When HgNH2Cl in Pmma (temp. 300 K) is calculated with r2SCAN+rVV10, the tunnelling contribution as a percentage of thermal conductivity is 8.